Task: estimate the phonons alone in r2SCAN, at 300 K result for NbBSe [P-3m1] (spin-orbit: if heavy).
Answer: resistivity due to phonon scattering at 300 K, calculated with the r2SCAN functional and any correction for spin-orbit interaction 48.57 μΩ·cm and r2SCAN electron mean free path at 300 K, including any spin-orbit correction 9.7 nm

Q: What does the Boltzmann equation for a metal (on r2SCAN's electron-phonon coupling, with PBEsol's spin-orbit correction) give for HfTiB2 [Pmc21] (spin-orbit: if heavy)?
A: The resistivity due to phonon scattering at 300 K, calculated with the r2SCAN functional and any correction for spin-orbit interaction is 20.15 μΩ·cm, the electrical resistivity due to phonon scattering at 300 K in the direction of highest conductivity (r²SCAN plus any spin-orbit coupling correction) is 12.40 μΩ·cm, the resistivity anisotropy ρ_max/ρ_min (r2SCAN, with any spin-orbit correction) is 2.51, the r2SCAN electron mean free path at 300 K, including any spin-orbit correction is 6.0 nm, the Drude relaxation time at 300 K (r2SCAN, with any spin-orbit correction) is 12.4 fs and the electrical resistivity of a square nanowire 8 nm wide at 300 K (r2SCAN, with any SOC correction) is 17.7 μΩ·cm.

Task: estimate the phonons alone in r2SCAN, at 300 K result for ScTiB4 [P6/mmm] (spin-orbit: if heavy).
Answer: resistivity due to phonon scattering at 300 K, calculated with the r2SCAN functional and any correction for spin-orbit interaction 7.11 μΩ·cm and r2SCAN electron mean free path at 300 K, including any spin-orbit correction 17.3 nm

Task: estimate the phonons alone in r2SCAN, at 300 K result for Pd9In7Se4 [R-3m] (spin-orbit: if heavy).
Answer: resistivity due to phonon scattering at 300 K, calculated with the r2SCAN functional and any correction for spin-orbit interaction 103.34 μΩ·cm and r2SCAN electron mean free path at 300 K, including any spin-orbit correction 3.9 nm

Task: estimate the phonons alone in r2SCAN, at 300 K result for SrNiAl4Si2 [R-3m] (spin-orbit: if heavy).
Answer: resistivity due to phonon scattering at 300 K, calculated with the r2SCAN functional and any correction for spin-orbit interaction 26.87 μΩ·cm and r2SCAN electron mean free path at 300 K, including any spin-orbit correction 8.3 nm

Task: estimate the phonons alone in r2SCAN, at 300 K result for Na2Ca2N [P-3m1] (spin-orbit: if heavy).
Answer: resistivity due to phonon scattering at 300 K, calculated with the r2SCAN functional and any correction for spin-orbit interaction 6.49 μΩ·cm and r2SCAN electron mean free path at 300 K, including any spin-orbit correction 32.8 nm

Q: What does phonons alone in r2SCAN, at 300 K give for 3R-CaSi2 [R-3m] (spin-orbit: if heavy)?
A: The resistivity due to phonon scattering at 300 K, calculated with the r2SCAN functional and any correction for spin-orbit interaction is 40.81 μΩ·cm and the r2SCAN electron mean free path at 300 K, including any spin-orbit correction is 14.8 nm.

Q: What does phonons alone in r2SCAN, at 300 K give for VSiB [Cmcm] (spin-orbit: if heavy)?
A: The resistivity due to phonon scattering at 300 K, calculated with the r2SCAN functional and any correction for spin-orbit interaction is 12.69 μΩ·cm and the r2SCAN electron mean free path at 300 K, including any spin-orbit correction is 19.3 nm.

Q: What does the Boltzmann equation for a metal (on r2SCAN's electron-phonon coupling, with PBEsol's spin-orbit correction) give for K5Li2Sr2Te3 [P-3m1] (spin-orbit: if heavy)?
A: The resistivity due to phonon scattering at 300 K, calculated with the r2SCAN functional and any correction for spin-orbit interaction is 20.53 μΩ·cm, the electrical resistivity due to phonon scattering at 300 K in the direction of highest conductivity (r²SCAN plus any spin-orbit coupling correction) is 13.99 μΩ·cm, the resistivity anisotropy ρ_max/ρ_min (r2SCAN, with any spin-orbit correction) is 22.81, the r2SCAN electron mean free path at 300 K, including any spin-orbit correction is 24.1 nm, the Drude relaxation time at 300 K (r2SCAN, with any spin-orbit correction) is 39.8 fs and the electrical resistivity of a square nanowire 8 nm wide at 300 K (r2SCAN, with any SOC correction) is 36.1 μΩ·cm.

Task: estimate the the Boltzmann equation for a metal (on r2SCAN's electron-phonon coupling, with PBEsol's spin-orbit correction) result for Sc2IrAl [Fm-3m] (spin-orbit: if heavy).
Answer: resistivity due to phonon scattering at 300 K, calculated with the r2SCAN functional and any correction for spin-orbit interaction 51.15 μΩ·cm, electrical resistivity due to phonon scattering at 300 K in the direction of highest conductivity (r²SCAN plus any spin-orbit coupling correction) 51.15 μΩ·cm, resistivity anisotropy ρ_max/ρ_min (r2SCAN, with any spin-orbit correction) 1.00, r2SCAN electron mean free path at 300 K, including any spin-orbit correction 6.5 nm, τ_Drude(300 K) 15.3 fs and electrical resistivity of a square nanowire 8 nm wide at 300 K (r2SCAN, with any SOC correction) 74.5 μΩ·cm

Task: estimate the the Boltzmann equation for a metal (on r2SCAN's electron-phonon coupling, with PBEsol's spin-orbit correction) result for Hf4C3N [R-3m] (spin-orbit: if heavy).
Answer: resistivity due to phonon scattering at 300 K, calculated with the r2SCAN functional and any correction for spin-orbit interaction 13.52 μΩ·cm, ρ_ph(300 K) along the most conductive axis 11.33 μΩ·cm, ρ_max/ρ_min over crystal directions 1.95, r2SCAN electron mean free path at 300 K, including any spin-orbit correction 16.1 nm, Drude relaxation time at 300 K (r2SCAN, with any spin-orbit correction) 16.6 fs and electrical resistivity of a square nanowire 8 nm wide at 300 K (r2SCAN, with any SOC correction) 32.4 μΩ·cm

Q: What does phonons alone in r2SCAN, at 300 K give for ZrN [P63/mmc] (spin-orbit: if heavy)?
A: The resistivity due to phonon scattering at 300 K, calculated with the r2SCAN functional and any correction for spin-orbit interaction is 31.19 μΩ·cm and the r2SCAN electron mean free path at 300 K, including any spin-orbit correction is 17.5 nm.

Q: What does the Boltzmann equation for a metal (on r2SCAN's electron-phonon coupling, with PBEsol's spin-orbit correction) give for Zr2CI2 [P-3m1] (spin-orbit: if heavy)?
A: The resistivity due to phonon scattering at 300 K, calculated with the r2SCAN functional and any correction for spin-orbit interaction is 49.62 μΩ·cm, the electrical resistivity due to phonon scattering at 300 K in the direction of highest conductivity (r²SCAN plus any spin-orbit coupling correction) is 33.23 μΩ·cm, the resistivity anisotropy ρ_max/ρ_min (r2SCAN, with any spin-orbit correction) is 108.57, the electron mean free path λ (300 K) is 20.9 nm, the Drude relaxation time at 300 K (r2SCAN, with any spin-orbit correction) is 34.3 fs and the electrical resistivity of a square nanowire 8 nm wide at 300 K (r2SCAN, with any SOC correction) is 65.5 μΩ·cm.

Q: What does the Boltzmann equation for a metal (on r2SCAN's electron-phonon coupling, with PBEsol's spin-orbit correction) give for Sc3GeTe2 [Immm] (spin-orbit: if heavy)?
A: The resistivity due to phonon scattering at 300 K, calculated with the r2SCAN functional and any correction for spin-orbit interaction is 26.51 μΩ·cm, the electrical resistivity due to phonon scattering at 300 K in the direction of highest conductivity (r²SCAN plus any spin-orbit coupling correction) is 23.20 μΩ·cm, the resistivity anisotropy ρ_max/ρ_min (r2SCAN, with any spin-orbit correction) is 1.40, the r2SCAN electron mean free path at 300 K, including any spin-orbit correction is 8.6 nm, the τ_Drude(300 K) is 15.8 fs and the electrical resistivity of a square nanowire 8 nm wide at 300 K (r2SCAN, with any SOC correction) is 36.1 μΩ·cm.

Q: What does phonons alone in r2SCAN, at 300 K give for Ti5InGaC3 [R3m] (spin-orbit: if heavy)?
A: The resistivity due to phonon scattering at 300 K, calculated with the r2SCAN functional and any correction for spin-orbit interaction is 16.90 μΩ·cm and the r2SCAN electron mean free path at 300 K, including any spin-orbit correction is 12.3 nm.

Task: estimate the phonons alone in r2SCAN, at 300 K result for AlTi4N3 [P63/mmc] (spin-orbit: if heavy).
Answer: resistivity due to phonon scattering at 300 K, calculated with the r2SCAN functional and any correction for spin-orbit interaction 45.02 μΩ·cm and r2SCAN electron mean free path at 300 K, including any spin-orbit correction 12.8 nm